Within MEAM (force field), L10 NiFe (space group P4/mmm) (started as P4/mmm) is found to have a relative energy E_rel (reference: P-6m2 structure) of -53.16 meV atom⁻¹.
Within SevenNet-0 (machine-learned potential), BN (space group Fmm2) (remark: doubtful: it includes the strain energy of another functional's geometry) is found to have a relative energy E_rel (reference: P-6m2 structure) of -0.74 meV atom⁻¹.
L11 CuNi (space group R-3m) was studied in MEAM (force field), where its relative energy E_rel (reference: P-6m2 structure) equals -14.59 meV atom⁻¹.
B2 CuTi (space group Pm-3m) (relaxed from the CsCl structure type) was studied in revPBE (remark: doubtful: it includes the strain energy of another functional's geometry), where its relative energy E_rel (reference: P-6m2 structure) equals -139.8 meV atom⁻¹.
InAlN2 (space group P-4m2) was studied in PBEsol (remark: doubtful: it includes the strain energy of another functional's geometry), where its relative energy E_rel (reference: P-6m2 structure) equals -292.4 meV atom⁻¹.
ordered In0.5Ga0.5N (space group Pna2_1) was studied in GFN1-xTB (tight binding), where its relative energy E_rel (reference: P-6m2 structure) equals -242.4 meV atom⁻¹.
Within PET-OMAD-S (machine-learned potential), InS (space group P63/mmc) (remark: doubtful: it includes the strain energy of another functional's geometry) is found to have a relative energy E_rel (reference: P-6m2 structure) of -1.40 meV atom⁻¹.
ordered Cd0.5Hg0.5Te (space group R3m) was studied in PET-MAD-S 1.6 (machine-learned potential), where its relative energy E_rel (reference: P-6m2 structure) equals -143.7 meV atom⁻¹.
LuY (space group Pm-3m) was studied in LDA (VWN) (remark: doubtful: it includes the strain energy of another functional's geometry), where its relative energy E_rel (reference: P-6m2 structure) equals 126.1 meV atom⁻¹.
MoN2Nb (space group P4/mmm) was studied in PW91 (remark: doubtful: it includes the strain energy of another functional's geometry), where its relative energy E_rel (reference: P-6m2 structure) equals 86.50 meV atom⁻¹.
CoTi (space group Pm-3m) was studied in rSCAN (remark: not the ground state; doubtful: it includes the strain energy of another functional's geometry), where its relative energy E_rel (reference: P-6m2 structure) equals -520.1 meV atom⁻¹.
Within LDA, ordered In0.5Ga0.5S (space group I4/mcm) (relaxed from I4/mcm) (remark: doubtful: it includes the strain energy of another functional's geometry) is found to have a relative energy E_rel (reference: P-6m2 structure) of 42.69 meV atom⁻¹.